DFT results

* a-TiO2 with a surface OH coverage of 4.1 per nm², reaction C5H13O3Si* + H2 → C5H14O3Si + H* at a full inhibitor layer of trimethoxy(propyl)silane (bound by Si(nPr)(OMe)3 + H* → SiC5H13O2* + CH4O; 2.0 per nm²), 1.46 nm² cell, gas at 10 Pa: transition-state theory on r2SCAN+rVV10 (remark: this method missed its lab check on layers' densities and losses; one patch of a glass that a learned potential made; the loss may only thin the layer; with estimated vibrations) base-10 logarithm of the per-site net rate in s⁻¹ at 150 °C, assuming no competing reactions -22.7, base-10 logarithm of the per-site net rate in s⁻¹ at 250 °C, assuming no competing reactions -16.6, base-10 logarithm of the per-site net rate in s⁻¹ at 350 °C, assuming no competing reactions -13.2, base-10 logarithm of the per-site net rate in s⁻¹ at 450 °C, assuming no competing reactions -11.1
* gas-phase ion-pair formation e⁻ + CH2C≡CH → C2H⁻ + CH2⁺ + e⁻, parent molecule: propargyl radical: r2SCAN-D4//ωB97X-D3(BJ) (remark: not checked against measurements) thermochemical threshold at 0 K 14.00 eV
* Ag5Ba (P6/mmm, #191), r2SCAN structure: r2SCAN + spin-orbit coupling ρλ along the a axis at constant λ 21.7 ×10⁻¹⁶ Ω m², resistivity–mean free path product for transport along c, constant-λ approximation 9.08 ×10⁻¹⁶ Ω m², ρλ product (constant mean free path, from the direction-averaged conductivity) 14.8 ×10⁻¹⁶ Ω m²
* indium gallium oxide (amorphous, 3 In per 1 Ga), O atom (bonded to 2 In and 1 Ga; 3.58 Å from the defect) at interstitial H (charge -1; as a hydroxyl; nearest metals In at 2.6 Å, In at 2.8 Å, In at 2.8 Å, In at 2.9 Å and Ga at 3.0 Å): HSE06 on r2SCAN geometries (remark: such values missed their lab check; a learned potential made the glass; the structure isn't a minimum in HSE06; it may ionize in a larger cell; metals trap two of the electrons, and in HSE06 such forms are almost never as stable as charge +1; includes a lasting rearrangement of the glass) ¹⁷O quadrupolar coupling constant C_Q 5.57 MHz
* SiO2 on Si(110), Si dangling bond (backed by three Si, a centre of the Pb family) near the interface, 0.8 Å into the Si from interface 2: DFT-HSE06 (remark: one site in one model; this method missed its lab check) isotropic part of the 29Si hyperfine tensor at the atom with the largest spin, charge state 0 -291.7 MHz
* one Pt atom on free-standing monolayer 1H-WSe2 with one W vacancy: r2SCAN+rVV10 (remark: not checked against measurements; leaving the opening costs more) out-of-plane diffusion barrier across the sheet from the top side, from the landing site 0.13 eV, Ea for penetration of the sheet from below, from the landing site 0.13 eV
* PH3 on H-terminated 4H-SiC(0001), all top-layer Si dangling bonds capped by H, coverage 1.02 per nm², intact: HSE06-D3//r2SCAN+rVV10 (remark: not checked against measurements) binding energy to the surface (negative if bound) -0.20 eV
* wurtzite AlN with La on 16.7% of the cation sites, with the dopants filling adjacent basal planes in turn, stress-free, Al40La8N48 cell: r2SCAN+rVV10 ρ 4.165 g/cm³, effective polar phonon frequency perpendicular to c 506 cm⁻¹, c-axis effective polar phonon wavenumber 496 cm⁻¹
* clean Ru(0001) surface, O atom (bonded to C, and to Ru of the surface) of intact adsorbed tBuCOOH, coverage 0.99 per nm²: r2SCAN on r2SCAN+rVV10 geometries ground-state q_Bader(O) -1.20 e, Bader charge on O in the core-hole state, including the charge of the hole -0.74 e, adsorbate Bader electron gain in the core-hole state (overstates charge transfer) 0.54
* SiCl2I* → SiClI* + Cl* on Ru/Si-terminated RuSi(110) with the CsCl structure: rev-vdW-DF2 (remark: this method missed its lab check; the saddle has no imaginary mode on a rigid slab) activation barrier relative to the adsorbed reactant 0.80 eV
* an isolated pair of neutral Li and Zn atoms, lowest electronic state found, relative to the separate atoms: scalar-relativistic MP2 (remark: not checked against measurements) interaction energy at a separation of 0.7 Å 72.61 eV, interaction energy at a separation of 0.8 Å 44.78 eV, interaction energy at a separation of 0.9 Å 28.80 eV, interaction energy at a separation of 1 Å 19.41 eV, interaction energy at a separation of 1.1 Å 13.64 eV, interaction energy at a separation of 1.2 Å 9.877 eV
* Mo(CO)6 on Mo(110): detailed balance with unit sticking on r2SCAN+rVV10//rev-vdW-DF2 (remark: the same calculation in rev-vdW-DF2 missed its lab check on binding energies) desorption rate constant at 200 °C, log10(k/s⁻¹) -37.0, desorption rate constant at 300 °C, log10(k/s⁻¹) -27.1, desorption rate constant at 400 °C, log10(k/s⁻¹) -20.3